Compound	Symmetry	Theory	Remark	E_mix (ref. Sn3Ge3Si4 and Pb3Ge3Si4, both Cm) [meV/atom]
Sn2PbGe3Si4	Pm, no. 6	DFT (LDA)	doubtful: it includes the strain energy of another functional's geometry	0.368